DFT results

interstitial H near the interface of amorphous HfO2 on amorphous Al2O3 (1.9 Å into the amorphous Al2O3 from interface 2, bonded to 1 O at charge +1, bonded to 2 Hf at charge -1, Fermi level at the VBM of amorphous HfO2, against H2 molecules) was studied in r2SCAN meta-GGA (remark: one site in one model; the H stays a proton, with its electrons on the stack's own atoms; not checked against measurements), where its formation energy (charge 0) equals 1.73 eV.
An Al substitutional on Mo (Al_Mo) in hexagonal MoTe₂ was studied in r2SCAN+rVV10 with HSE06 band edges (remark: not converged with the cell's size; a charge may not be stable; this method missed its lab check), where its transition level above valence band (+1/0) equals 0.29 eV and its transition level below conduction band (+1/0) equals 0.90 eV.
the reaction Al(CH3)3I* → Al(CH3)2I* + CH3* on Al/Sc-terminated Al3Sc(111) was studied in harmonic transition-state theory on RPBE//rev-vdW-DF2 (remark: an adsorbate has partly split; no saddle, as the path falls straight to the products), where its log10 of the forward rate constant in s⁻¹ (200 °C) equals 6.5, its log10 of the forward rate constant in s⁻¹ (300 °C) equals 7.5 and its log10 of the forward rate constant in s⁻¹ (400 °C) equals 8.1.
An O atom (bonded to 2 In and 2 Zn at 1.96 to 2.20 Å) in amorphous oxide with a metal composition of In:Ga:Zn = 1:1:4 (melt-quench model no. 4, without defects) was studied in LAK on r2SCAN geometries (remark: such values missed their lab check; a learned potential made the glass; the sign means little, as η is near 1), where its quadrupole coupling C_Q of ¹⁷O equals -2.29 MHz.
the gas-phase dissociation ZnMe2(NMe3) → ZnMe2 + NMe3 was studied in PBE0-D3(BJ)//ωB97X-D3(BJ) (remark: not checked against measurements), where its bond dissociation energy at 0 K equals 0.37 eV.
The N-N pair (interstitial N) in Ir (Fm-3m) (108-site supercell, 2.71 Å apart, sharing 1 host neighbour, each N beside 4 Ir) was studied in r2SCAN meta-GGA (remark: not checked against measurements; the interaction reaches far, so further shells and periodic images may matter), where its binding energy (positive if they attract) equals -0.169 eV.
Si–Sn bond cleavage in Si(OH)₃-SnH₃ (a cluster model of SiGeSn) by F⁻ in aqueous solution (plus 3 explicit H2O, etchant conc. 1 M, proceeding associatively) was studied in r2SCAN-D4/SMD//B3LYP-D4 (remark: this method missed its lab check), where its Gibbs energy barrier at 25 °C (largest rise from the reactants or any minimum reached first) equals 35.7 kJ/mol and its log10 of the Eyring rate per bond in s⁻¹ (25 °C, 1 mol/L of etchant) equals 6.5.
the reaction TiF₄(g) + 4 SiH₄(g) → TiSi₂(s) + 2 SiF₂(g) + 8 H₂(g) was studied in RPBE//rev-vdW-DF2 (remark: this method missed its lab check, putting depositions too far uphill), where its electronic reaction energy equals 2.35 eV, its reaction free energy with each gas at 1 bar (200 °C) equals -0.70 eV, its reaction free energy with each gas at 1 bar (300 °C) equals -1.27 eV and its reaction free energy with each gas at 1 bar (400 °C) equals -1.85 eV.
Within HSE06-D3(BJ)//r2SCAN+rVV10, the etch step (*Ge)3GeH + HF(g) + H2O(g) → (*Ge)2GeHF + *GeH + H2O(g) (HF breaking the Ge-Ge back bond, with H2O as the proton's relay) on (111) surface of germanium with every outermost atom terminated by a single hydrogen atom (in-plane cell area of 1.25 nm²) (remark: not checked against measurements) is found to have a co-adsorption energy of both molecules before reaction (negative if bound) of -0.64 eV, a reaction energy (from the separated reactants to the separated products) of 0.73 eV, a reaction energy (from the separated reactants to the adsorbed products, before desorption) of 0.45 eV and a desorption energy of the gaseous product of 0.28 eV.
Within r2SCAN+rVV10//rev-vdW-DF2, Mo(HI)NI₂* → MoNI₂* + HI* on the Mo/N-terminated β-Mo₂N(001) surface (remark: this method puts whole depositions too far uphill) is found to have a reaction energy (each species adsorbed separately) of -0.31 eV.
Within HSE06 on r2SCAN geometries, an O atom (bonded to 2 Ga and 1 Zn at 1.82 to 1.99 Å) in amorphous oxide with a metal composition of In:Ga:Zn = 1:3:2 (melt-quench model no. 4, without defects) (remark: such values missed their lab check; a learned potential made the glass) is found to have a quadrupole coupling C_Q of ¹⁷O of 5.49 MHz.
Within PBEsol on r2SCAN geometries, an added Ru atom in a-Ta₂O₅ (charge state +1, EF at midgap, averaged over the lowest-energy site of each cell) (remark: not checked against measurements; a learned potential made the glass) is found to have a solution energy (against bulk Ru) of 2.03 eV and a solution energy (against a free Ru atom) of -5.74 eV.